First-principles data

When cubic CuI [F4̄3m] (in tension along [110], other stresses relaxed) is calculated with RPBE (remark: the same calculation in r2SCAN missed its lab check; in r2SCAN an instability sets in before the peak), the ideal tensile strength (first maximum of the true stress) is 3.36 GPa.
When interfacial C in the Mo(110)/Si₃N₄(0001) coincidence interface (beta polymorph of Si₃N₄) (one solute atom per 1.05 nm², matched at 15:2 surface cells, rotated by 19.5°, Si3N4 strained by 3.6% and 1.5%) is calculated with r²SCAN (remark: this method missed its lab check; an idealized interface, with no sites tried inside the Si3N4; a lower structure may exist; the fracture surfaces are metastable), the change in Griffith work of interfacial separation per solute atom (Rice-Wang, negative if embrittling), solute on the molybdenum fracture surface is 0.19 eV.